formula	space group	system	functional	remark	result
intergranular diffusion of Cr along the Σ9 (221)[1-10] symmetric tilt boundary in fcc Au	-	-	DFT-PBEsol	the same calculation in r2SCAN missed its lab check; may depend on the cell's width	migration barrier of the Cr interstitial or interstitialcy (along [1-10]) 0.67 eV; migration barrier of the Cr interstitial or interstitialcy (along [11-4]) 0.67 eV
clean (111) facet of Cu	-	(cyclopentadienyl)tris(dimethylamido)hafnium adsorbed on a full inhibitor layer of benzotriazole (bound by benzotriazole → C6H4N3* + ½ H2; 4.7 per nm²), 1.48 nm² cell	optB88-vdW//r2SCAN+rVV10	not checked against measurements	molecular adsorption energy (negative if bound) -0.83 eV
the aqueous cleavage of the Si-O bond of Si(CH2Cl)(OH)2-OSiH3 (a cluster model of a low-k film or a silane's monolayer) by OH⁻	-	3 further explicit waters, etchant at 1 mol/L, associative path	LC-ωPBE-D3(BJ)/SMD//B3LYP-D4	this method missed its lab check	Gibbs energy of the reactant complex relative to the separated reactants (25 °C) -6.3 kJ/mol; Gibbs energy of the first transition state relative to the separated reactants (Si-O forms and H transfer, 25 °C) 50.5 kJ/mol; Gibbs energy of the intermediate relative to the separated reactants (adduct, 25 °C) 14.9 kJ/mol; Gibbs energy of the second transition state relative to the separated reactants (Si-O breaks, 25 °C) 39.3 kJ/mol; Gibbs energy of the product complex relative to the separated reactants (25 °C) -9.1 kJ/mol
non-crystalline InGaZnO4 formed by cooling at 3 kelvin per picosecond	-	O atom (neighbours Ga at 1.82 Å (which has 3 O), Zn at 1.89 Å (4 O), In at 2.18 Å (6 O); 3.0 Å from the defect) at an O vacancy holding one H (charge 0; as H on metal; the missing O was bonded to 1 In, 1 Ga and 2 Zn; nearest metals Ga at 1.8 Å, Zn at 2.1 Å, In at 2.4 Å, Zn at 2.5 Å and Ga at 3.5 Å)	LAK on r2SCAN geometries	not checked against measurements; a learned potential made the glass; it may ionize in a larger cell; this form is never the stable one in HSE06	isotropic ¹⁷O hyperfine coupling -48.0 MHz; principal ¹⁷O hyperfine value (smallest in size) -35.9 MHz; principal ¹⁷O hyperfine value (middle in size) -36.2 MHz; principal ¹⁷O hyperfine value (largest in size) -72.0 MHz
cubic BAs	F-43m	Zr on B's site, charge +1, Zr relaxed off the site, no free-carrier scattering	HSE06 (partly with r2SCAN force constants) + T-matrix and Boltzmann transport	the same calculation in r2SCAN missed its lab check on dopants that give free carriers; from a small supercell, whose images affect the defect strongly	threshold defect concentration (lowering the lattice thermal conductivity at 300 K by 10%) 2.5e+17 cm⁻³; threshold defect concentration (lowering the lattice thermal conductivity at 300 K by 50%) 2.6e+18 cm⁻³
CH2CHCH2 adlayer on the Ni/Si-terminated NiSi(010) surface (b < a < c)	-	1.16 nm² cell	r2SCAN+rVV10//rev-vdW-DF2	not checked against measurements	mean formation energy per adsorbate (0.9 per nm², against CH4(g) and H2(g)) 1.55 eV; mean formation energy per adsorbate (2.6 per nm², against CH4(g) and H2(g)) 1.68 eV; mean formation energy per adsorbate (3.5 per nm², against CH4(g) and H2(g)) 1.93 eV; mean formation energy per adsorbate (4.3 per nm², against CH4(g) and H2(g)) 2.13 eV; mean formation energy per adsorbate (5.2 per nm², against CH4(g) and H2(g)) 2.48 eV; mean formation energy per adsorbate (6.9 per nm², against CH4(g) and H2(g)) 3.12 eV
adsorbate-free α-Al2O3(0001)	-	ordered monolayer of the amine C12H27N (R-NH2 → RNH2*, R = dodecyl), 2.56 molecules per nm², 1 per cell	r2SCAN+rVV10 on rev-vdW-DF2 geometries	this kind of calculation missed its lab check; such changes were mostly too negative	change in work function on coating (the step in the vacuum level, with no band bending) -1.71 eV
surface reaction CH3OH(ads) + Cl(ads) → CH3O(ads) + HCl(ads) on Ni(111)	-	-	harmonic transition-state theory on r2SCAN+rVV10//rev-vdW-DF2	the same calculation in rev-vdW-DF2 missed its lab check on barriers	log10 of the forward rate constant in s⁻¹ (200 °C, per site at unit coverages) 1.3; log10 of the forward rate constant in s⁻¹ (300 °C, per site at unit coverages) 3.4; log10 of the forward rate constant in s⁻¹ (400 °C, per site at unit coverages) 4.9; log10 of the backward rate constant in s⁻¹ (300 °C, per site at unit coverages) 11.3
surface reaction CH2CH(ads) + O(ads) → C2H2(ads) + OH(ads) on Ru(10-11)	-	-	optB88-vdW//rev-vdW-DF2	not checked against measurements	reaction energy (each species adsorbed separately) -0.01 eV
a Ga dangling bond (backed by two As and one O) near the interface of Al2O3 on Ga-terminated GaAs(001)	-	0.8 Å into the GaAs from interface 1, the upper cation-terminated (001) face of GaAs against Al2O3, total charge +1, reaction: Ga-H + H in a bond of the channel → bare Ga + H2	HISS	one path at one site in one model; the bonds that change differ from those named; not checked against measurements	energy of the transition state relative to the neutral dangling bond alone, H2 in the gas and a hole at the valence edge of GaAs 0.23 eV; energy of the final state relative to the neutral dangling bond alone, H2 in the gas and a hole at the valence edge of GaAs -1.03 eV
*MoF6 + *H → *MoF5 + *HF on MoSi2(10-11) (hexagonal, Si-terminated)	-	-	harmonic transition-state theory on rev-vdW-DF2	this method missed its lab check on barriers; the surface itself rearranges; only an estimate, as no saddle converged	log10 of the forward rate constant in s⁻¹ (200 °C, per site at unit coverages) -1.5; log10 of the forward rate constant in s⁻¹ (300 °C, per site at unit coverages) 1.1; log10 of the forward rate constant in s⁻¹ (400 °C, per site at unit coverages) 3.0; log10 of the backward rate constant in s⁻¹ (300 °C, per site at unit coverages) 5.9
uncovered (111) face of iridium	-	C atom (bonded to O and 2 C, and to Ir of the surface; C-O 1.40 Å, C-C 1.49 to 1.51 Å, C-surface Ir 2.18 Å) of intact adsorbed acetylacetone (enol), coverage 0.98 per nm²	RPBE ΔSCF on r2SCAN+rVV10 geometries	its lab check passed, but had no case like this	core-level C 1s binding energy (from the Fermi level, calibrated to one measured line) 285.16 eV
clean monoclinic HfO2(-111)	-	ordered monolayer of the phosphonic acid C11H26NO3P (R-PO(OH)2 → RPO3H* + H*, R = 11-aminoundecyl, H* on a surface anion)	BEEF-vdW on rev-vdW-DF2 geometries	this kind of calculation missed its lab check; at one density or more, a proton has passed between the heads, so the equation gives their average form; at one density or more, protons moved, so the layer isn't quite the equation's product	packing density with the lowest energy per molecule (out of 2.29 and 4.58) 2.29 molecules/nm²
the gas-phase dissociative ionization e⁻ + ZrHF3 → ZrF3⁺ + H + 2 e⁻	-	-	PBE0-D3(BJ)//ωB97X-D3(BJ)	not checked against measurements	thermochemical threshold energy at 0 K 10.92 eV
COH adsorbed on Pt(111)	-	-	r2SCAN+rVV10//rev-vdW-DF2	the same calculation in rev-vdW-DF2 missed its lab check	formation energy (against CH4(g), H2O(g) and H2(g)) 0.83 eV
α-cristobalite SiO2(101) with 4.9 single silanols per nm²	-	band of the torsion of OH bonded to Si (one mode per cell) at the reacting site after the step O-H* + HfCl4 → O-HfCl3* + HCl, 1.6 nm² cell	DFT-PBEsol	such values missed their lab check in r2SCAN+rVV10; the product may have lower forms	harmonic wavenumber 529 cm-1
amorphous ternary oxide containing gallium and zinc in a mole ratio of 1 to 5	-	Ga atom (neighbours O at 1.80, 1.84, 1.89 and 1.89 Å; nearest metal Zn at 2.65 Å; 3.98 Å from the defect) at an O vacancy holding one H (charge 0; as H on metal; the missing O was bonded to 4 Zn; nearest metals Zn at 1.8 Å, Zn at 1.8 Å, Zn at 2.2 Å, Zn at 2.7 Å and Zn at 3.3 Å)	DFT-r2SCAN	not checked against measurements; a learned potential made the glass; it may ionize in a larger cell; this method's Ga and In couplings were 30 to 70% too small in two measured radicals; the isotropic part lacks core polarization; this form is never the stable one in HSE06	isotropic ⁶⁹Ga hyperfine coupling 104 MHz; principal ⁶⁹Ga hyperfine value (smallest in size) 102 MHz; principal ⁶⁹Ga hyperfine value (middle in size) 102 MHz; principal ⁶⁹Ga hyperfine value (largest in size) 110 MHz
aqueous conversion of [B(C6H6O7)(OH)(H2O)] (tetrahedral, singlet, ligand bound by 1 alcohol O and 1 carboxyl O, protonated at carboxyl O ×2) to [B(C6H6O7)(OH)] (trigonal planar, singlet, ligand bound by 1 alcohol O and 1 carboxyl O, protonated at carboxyl O ×2)	-	balanced by liquid water; ligand, in any protonation state: citrate	ωB97M-V/SMD//B3LYP-D4 with no outer waters	not checked against measurements	standard Gibbs energy change at 25 °C -14.9 kJ/mol
amorphous In-Ga-Zn oxide (In:Ga:Zn = 4:2:3)	-	O atom (neighbours Ga at 1.81 Å (which has 4 O), Zn at 1.92 Å (4 O), In at 2.23 Å (5 O); 3.45 Å from the defect) at an O vacancy (charge 0; the missing O was bonded to 2 In and 2 Zn; nearest metals In at 1.7 Å, In at 2.2 Å, Zn at 2.2 Å, Zn at 2.6 Å and In at 3.4 Å)	r2SCAN with a full core hole	such values missed their lab check; a learned potential made the glass	shift of the onset of the O K-edge absorption (relative to the same atom without the defect) -0.49 eV; shift of the centroid of the O K-edge absorption (relative to the same atom without the defect) 0.42 eV
the Σ9 (111)/(-1-15)[1-10] asymmetric tilt grain boundary in rock-salt HfN	-	-	DFT-r2SCAN	a lower structure may exist	shortest Hf-Hf distance 2.97 Å; shortest Hf-N distance 2.10 Å; shortest N-N distance 2.76 Å
splitting of the silicon–oxygen bond in SiH3-OH by the joint action of HF and the H3O⁺ cation in water	-	3 further explicit waters, etchant at 1 mol/L, its parts already together, associative path	ωB97M-V/SMD//B3LYP-D4	this method missed its lab check	Gibbs energy of the reactant complex relative to the separated reactants (25 °C) 22.1 kJ/mol; Gibbs energy of the first transition state relative to the separated reactants (Si-F forms and 3 H transfers, 25 °C) 45.6 kJ/mol; Gibbs energy of the intermediate relative to the separated reactants (adduct, 25 °C) 3.1 kJ/mol; Gibbs energy of the second transition state relative to the separated reactants (Si-O breaks and H transfer, 25 °C) 6.3 kJ/mol; Gibbs energy of the product complex relative to the separated reactants (25 °C) -0.4 kJ/mol
gas-phase reaction Ru(EtCp)(dmpd) + Si(OH)4 → Ru(OSi(OH)3)(EtCp) + Hdmpd	-	second reactant: a molecular model of a silanol, in a model with no Si-H; surface modeled: silica; Hdmpd: 2,4-dimethyl-1,3-pentadiene, dmpd: 2,4-dimethylpentadienyl	r2SCAN-D4//ωB97X-D3(BJ)	not checked against measurements; the saddle lies below the separated products; part of the path wasn't followed, so the barrier may be higher	activation enthalpy at 298 K (from separated reactants, singlet path) 40.6 kJ/mol
TiO2 anatase	-	(100) film at -2% biaxial strain, space group Imma	r2SCAN+rVV10	not checked against measurements	mean bond length of Ti 1.931 Å; shortest bond of Ti 1.893 Å; effective coordination number of Ti 5.9; largest displacement of Ti from its ideal site 0.03 Å; largest displacement of O from its ideal site 0.02 Å
β-Si3N4(0001) with respective NH2 and NH surface densities of 6.0 and 6.0 nm⁻²	-	reaction N-H* + SiMe3(NHSiMe3) → N-SiMe2(NHSiMe3)* + CH4 (first ligand exchange), 1.50 nm² cell	HSE06-D3(BJ)//r2SCAN+rVV10	-	calculated gap of the thin slab with its surface states (before the step) 4.14 eV; highest occupied level of the slab (before the step, relative to vacuum) -4.87 eV; lowest unoccupied level of the slab (before the step, relative to vacuum) -0.73 eV; calculated gap of the thin slab with its surface states (at the transition state) 3.97 eV; calculated gap of the thin slab with its surface states (after the step, with any gaseous product gone) 4.28 eV; highest occupied level of the slab (after the step, with any gaseous product gone, relative to vacuum) -5.19 eV
amorphous In2O3	-	In atom (bonded to 4 O and 1 H; to 4 O without the defect; 1.99 Å from the defect) at interstitial H (charge -1; as H on metal; nearest metals In at 1.8 Å, In at 2.0 Å, In at 2.8 Å, In at 3.2 Å and In at 3.3 Å)	DFT-r2SCAN	such values missed their lab check, which had only other elements; a learned potential made the glass; usually not the lowest form at this charge	quadrupole coupling C_Q of ¹¹⁵In 169 MHz; field-gradient asymmetry η 0.66
[Ru(C4H4O6)(H2O)4]⁺ in aqueous solution	-	octahedral, doublet, ligand bound by 1 alcohol O and 1 carboxyl O, protonated at alcohol O and carboxyl O; ligand, in any protonation state: L-tartrate	B3LYP-D4/C-PCM with 12 explicit outer waters	-	mean bond length from Ru to the ligand's alcohol O 1.946 Å; mean bond length from Ru to the ligand's carboxyl O 2.058 Å; mean bond length from Ru to water 2.085 Å; number of hydrogen bonds donated to the outer waters 8; number of hydrogen bonds accepted from the outer waters 5
Si40O70 model of amorphous SiOₓ with x = 1.75	-	one H2 molecule, at one cell's bottleneck, in a ring of 7 Si and 6 O atoms, centred 2.45 Å from the nearest atom of the undisturbed glass, closest contact H to O 2.58 Å	PBE0-D3(BJ) on r2SCAN+rVV10 geometries	not checked against measurements; the glass is a bond-switching model	barrier to permeation (highest point of the easiest path through the glass, relative to the free gas) 0.09 eV; barrier to diffusion (highest point of the easiest path through the glass, relative to the lowest site) 0.24 eV
V_O containing one H in amorphous In_1Ga_3Zn_6O_x	-	24 sampled sites that can trap electrons, Fermi level at the conduction band minimum	DFT-HSE06	a learned potential made the glass; not checked against measurements	share of sites whose stable charge is +1 100 %
single Ru adatom on a pseudomorphic Ru monolayer on Rh(111)	-	-	DFT-PBEsol	functionals disagree on its spin; the added element's arrangement is assumed	distance to the nearest Ru atom (at its lowest site) 2.34 Å; height above the clean surface's outermost atom (at its lowest site) 1.67 Å; Bader charge (at its lowest site) -0.01 e; magnitude of its Hirshfeld spin moment (at its lowest site) 0.00 μB; energy in the hcp hollow less that in the fcc hollow -0.236 eV
bare Mo(110)	-	reaction MoO2Cl2 → MoO2Cl* + Cl* at a full inhibitor layer of butylphosphonic acid (bound by BuPO3H2 → PC4H10O3* + ½ H2; 5.9 per nm²), less one molecule per cell,, 1.54 nm² cell, gas at 10 Pa	transition-state theory on rev-vdW-DF2//r2SCAN+rVV10	not checked against measurements; from a constrained structure, not a true saddle; the adsorbed precursor is ionized, so this holds only at about one per cell; the reference layer relaxed to a lower form; the top may be a constrained point on the way into the layer; with estimated vibrations	Arrhenius activation energy of the reaction from the adsorbed state (400 °C) 1.82 eV; log10 of the rate constant of the reaction from the adsorbed state in s⁻¹ (400 °C) -1.8; log10 of the forward rate per site in s⁻¹, ignoring the reverse reaction (400 °C) -8.0
gas-phase dissociation GaH2Ph → GaHPh + H	-	-	ωB97M-V//ωB97X-D3(BJ)	not checked against measurements	bond dissociation energy at 0 K 3.46 eV
amorphous Ta2O5 with 4.7 OH per nm²	-	reaction O-H* + MoCl5 → O-MoCl4* + HCl at a full inhibitor layer of (dimethylamino)trimethylsilane (bound by SiMe3(NMe2) + H* → SiC3H9* + C2H7N; 3.9 per nm²), less one molecule per cell,, 1.27 nm² cell	r2SCAN+rVV10	not checked against measurements; from a constrained structure, not a true saddle; one patch of a glass that a learned potential made; the slab has a lower form; the true top may be higher	transition-state energy (relative to the separated reactants) 0.74 eV; activation barrier (from the adsorbed state) 1.26 eV; shift of the transition-state energy by the inhibitor (inhibited less uninhibited surface, each at its best site) 2.88 eV